Calculated properties

Compound; Symmetry; Case; Functional; Result
wurtzite GaN; P63mc; Sr on Ga's site, charge +1, spin 1, about Cs symmetry, nucleus: N with 3 Ga at 1.96 to 1.99 Å and 1 Sr at 2.34 Å, with the most spin, mean of 2 alike; DD-PBE0 on HSE06 geometries; "¹⁴N isotropic hyperfine coupling constant 13.5 MHz; nitrogen-14 anisotropic hyperfine parameter (A∥ − a)/2 17.7 MHz; ¹⁴N nuclear quadrupole coupling constant 3.64 MHz; local spin population from Voronoi analysis 0.747 electrons"
wurtzite aluminum nitride; P6₃mc; Na-on-Al substitution, charge +1, spin 3/2, about C3v symmetry, nucleus: N with 3 Al at 1.86 Å and 1 Na at 2.22 Å, 3.49 Å from the atom with the most spin; DD-PBE0 on HSE06 geometries; "¹⁴N isotropic hyperfine coupling constant 4.22 MHz; nitrogen-14 anisotropic hyperfine parameter (A∥ − a)/2 4.74 MHz; ¹⁴N nuclear quadrupole coupling constant 1.74 MHz; local spin population from Voronoi analysis 0.297 electrons"
cubic boron nitride; -; complex of a C-on-B substitution and an O-on-N substitution, charge -1, spin 1/2, about Cs symmetry, nucleus: N with 4 B at 1.54 to 1.59 Å, 2.42 Å from the atom with the most spin; DFT-HSE06; "¹⁴N isotropic hyperfine coupling constant 5.84 MHz; nitrogen-14 anisotropic hyperfine parameter (A∥ − a)/2 0.86 MHz; ¹⁴N nuclear quadrupole coupling constant -0.55 MHz; η 0.77; local spin population from Voronoi analysis 0.016 electrons; net s-electron spin within the atom's projector augmented-wave sphere 0.002 electrons"